With GGA-PBEsol, we obtain for TaNb2O6 in P42/mnm an elastic modulus C33 of 384.6 GPa, an elastic modulus C44 of 95.03 GPa and a polycrystalline Poisson's ratio ν (Hill average) of 0.316.

With BEEF-vdW, we obtain for rhombohedral palladium sulfide (Pd3S8) in R-3 a DOS near EF (about ±0.4 eV) of 0.484 states/eV per atom.

With OFR2, we obtain for trigonal potassium magnesium cobalt hydride (K2MgCoH6) in P-3m1 a DOS near EF (about ±0.2 eV) of 0.302 states/eV per atom.

Calculations on VWMoGe6 in Fmm2 with r²SCAN yield a computed bandgap of 0.00 eV.

Calculations on CuGa2AsSe2 in Cmc21 with MACE-MPA-0 (machine-learned potential) yield a formation enthalpy of -0.35 eV per atom.

Calculations on orthorhombic ordered Cs2PbCl2I1.5Br0.5 in Amm2 with LDA (remark: doubtful: it includes the strain energy of another functional's geometry) yield a ΔE_mix vs. I4/mmm Cs2PbCl2Br2 and I4/mmm Cs2PbCl2I2 of 1.887 meV atom⁻¹.

Calculations on the (110) surface of HfPd2Ag in P4/mmm (12.0 Å film) with r²SCAN yield a surface energy σ of 1.48 J/m^2.

Calculations on a Hg-for-Au substitution in tetragonal barium gold indium oxide (Ba2AuInO4) in P4/mmm (1 in every 4 substituted) with GGA-PBEsol yield a total magnetic moment per cell of 0.926 μB and a maximum atom-resolved spin moment of 0.129 μB.